First-principles data

optB86b-vdW run on InSbO4 in #13 finished: ρ = 6.76 g/cc, energy above the lowest-energy combination of other phases = 5 meV per atom; vs experiment: InSbO4 (tetragonal, P42/mnm): density = 6.89 g/cm³ (calculated from lattice parameters)
r2SCAN run on Pt5SiSb2 in #140, (111) face (remark: perhaps lowered by a distortion) finished: γ_surf = 0.28 J m⁻²
Our DFT code (PBEsol) run on Si: the Si(001) surface with 1 B, 1 P and 1 H added, and 1 Si removed, structure e5a995 finished: E − E_initial = -0.97 eV
DD-RSH-CAM, with the vacuum from r2SCAN run on Be4Te3Se in Pmn21, (100) surface finished: ionisation energy of the most stable surface (DD-RSH-CAM) = 5.77 eV, DD-RSH-CAM electron affinity = 2.44 eV
VASP (PBEsol) run on 4H-SiC:Al ([Al] = 10^20.35 cm⁻³, growth temperature 1200 °C, anion share 1) finished: log10 hole carrier concentration (cm-3) = 20.35, log10 of the compensating charge concentration in cm⁻³ = 16.73, solute supersaturation Δμ = 0.570 eV
r2SCAN run on V3GeC in #63 finished: ρ = 6.63 g/cc, energy above the lowest-energy combination of other phases = -3 meV per atom, cohesive energy (E_coh) = 5.64 eV/atom, total DOS at the Fermi energy = 0.55 per eV per atom
HSE06 run on InOBr in #59 finished: calculated Eg = 3.32 eV
HSE06 run on PbMgZrF8 in #15 finished: calculated Eg (direct) = 7.12 eV
HSE06 run on Na5Ba2Sb3 in #139 finished: calculated Eg = 1.11 eV
rev-vdW-DF2 run on SnCl2F2 in #139 finished: magnetic moment per atom = 0.00 Bohr magnetons per atom
HSE06 run on CoIrCl6 in #22 finished: calculated Eg (direct) = 2.60 eV
PBE run on La2Th4Tc9Os3 in #166, (0001) face, alternative termination finished: γ_surf = 1.37 J m⁻²
HSE06 run on NaCaP in #216 finished: calculated Eg = 2.58 eV
VASP (PBEsol with hybrid band edges) run on BP, doped with 10^18.87 cm⁻³ Be, grown at 1100 °C with anion share 0.4 finished: log10 hole carrier concentration (cm-3) = 18.60, acceptor binding energy = 0.0792 eV, log10 of the compensating charge concentration in cm⁻³ = 14.1, solute supersaturation Δμ = -0.0826 eV
r2SCAN run on anti-NiAs-type RhB, (10-12) face finished: vacuum work function = 4.99 eV
VASP (PBEsol) run on BAs with 25% BP, doped with 10^18.78 cm⁻³ Be, grown at 900 °C with anion share 0 (remark: in holes, at the solubility limit) finished: log10 doping limit (cm⁻³) = 19.70